First-principles data

[r2SCAN+U] Cr4O3F9 (#1): hole eff. mass (27° from [01−1]) = 3.0 m_0, hole effective mass at 29° from the normal to the bc plane = 24 m_0, hole eff. mass (7° from [111]) = 34 m_0
[r²SCAN] MgInGaO4 (#74): hole effective mass along [001] = 1.1 m_0, hole mass along the b-axis = 2.6 m_0, effective hole mass parallel to a = 3.2 m_0
[r2SCAN+rVV10] C3H6CdO6 (#15): hole mass along the b-axis = 1.1 m_0, hole effective mass at 6° from the normal to the bc plane = 35 m_0
[r2SCAN+U] Na3Y2MoO6 (#12): hole mass along the b-axis = 7.2 m_0, effective hole mass parallel to a = 7.5 m_0
[r2SCAN+U] ZnMn3O6 (#14): hole effective mass at 13° from the normal to the bc plane = 3.4 m_0, mh at 13° to [001] = 7.0 m_0, hole mass along the b-axis = 8.9 m_0
[r2SCAN+rVV10] C6H15N3O10P2 (#4): hole mass along the b-axis = 4.9 m_0, mh at 8° to [001] = 25 m_0
[r2SCAN+rVV10] RbBaPS4 (#62): hole mass along the b-axis = 0.56 m_0, effective hole mass parallel to a = 2.2 m_0, hole effective mass along [001] = 9.9 m_0
[r2SCAN+U+rVV10] CsSrVI6 (#5): effective mass of holes at 13° to the a-axis = 2.6 m_0, hole effective mass at 13° from the normal to the ab plane = 8.1 m_0, hole mass along the b-axis = 9.2 m_0
[r2SCAN+rVV10] C9H11NO3S (#11): hole mass along the b-axis = 12 m_0, hole effective mass at 8° from the normal to the ab plane = 20 m_0
[r²SCAN] FrRb2SiF7 (#127): hole effective mass along [001] = 0.51 m_0
[r2SCAN+rVV10] RbHoSnTe3 (P21/m): hole mass along the b-axis = 0.70 m_0, [101] hole mass = 0.87 m_0, hole eff. mass (14° from [10−1]) = 9.1 m_0
[r2SCAN+rVV10] KTlHgSnTe4 (#23): hole mass along the b-axis = 0.46 m_0, effective hole mass parallel to a = 1.5 m_0, hole effective mass along [001] = 2.3 m_0